First-principles data

r2SCAN run on Mg2RhAg (P4/mmm, #123) finished: imaginary part of the interband dielectric function at 0.5 eV = 39, imaginary part of the interband dielectric function at 0.75 eV = 55, imaginary part of the interband dielectric function at 1 eV = 30, imaginary part of the interband dielectric function at 1.25 eV = 20, imaginary part of the interband dielectric function at 1.5 eV = 17, imaginary part of the interband dielectric function at 2 eV = 11